Ti₂ZrBC₂ (Cmcm, No. 63) | r²SCAN | magnetic moment: 0.00 Bohr magnetons per atom
HfAl₂O₅ (Cmcm, No. 63) | PBE | theoretical band gap Eg: 4.98 eV
Bi₂LaLi₂Na (P3̄m1, No. 164) | r²SCAN | ρ_calc: 6.31 g/cm3 | atomization energy per atom: 2.99 eV atom⁻¹
Rh₂Pb₃Te₃ (R3̄, No. 148) | r²SCAN+rVV10 | rigidity modulus: 40 GPa | E-modulus: 101 GPa
AlIrOs₃Si₃ (R3, No. 146), no spin | r²SCAN+rVV10 | mean atomic volume: 13.5 A^3/atom
stannite CZGeSe | HSE06 | magnetic moment: 0.00 Bohr magnetons per atom
PdHo₂BaO₅ (P4/mbm, No. 127) | PBE (remark: 4f levels left out) | theoretical smallest direct gap: 2.15 eV
Cu₂BaF₆ (I422, No. 97) | HSE06 | theoretical band gap Eg: 4.54 eV
double perovskite barium magnesium tungstate (Fm3̄m, No. 225) | r²SCAN | rigidity modulus: 82.1 GPa | E-modulus: 205 GPa
Co₆FeTi₂Ge₃ (Immm, No. 71) | r²SCAN | ΔEf: -0.39 eV atom⁻¹
SBr₂ (sulfur(II) bromide) (Pnn2, No. 34) | r²SCAN+D4 | mean atomic volume: 31.0 A^3/atom
ZrNa₂Se₃ (P6₃/mcm, No. 193) | PBE | ρ_calc: 4.13 g/cm3 | energy relative to competing phases: 37 meV atom⁻¹ | atomization energy per atom: 3.98 eV atom⁻¹
SnCdLu₂O₆ (Cm, No. 8) | r²SCANh | ΔEf: -2.67 eV atom⁻¹
RbGe2Br5 (Ama2) | r²SCAN+rVV10 | magnetic moment: 0.00 Bohr magnetons per atom
MgPtBr4 (P-42c) | HSE06 | theoretical band gap Eg: 2.40 eV
SnY₂Tl₂Te₅ (R3m, No. 160) | r²SCAN | ρ_calc: 6.42 g/cm3 | energy relative to competing phases: 12 meV atom⁻¹ | atomization energy per atom: 3.75 eV atom⁻¹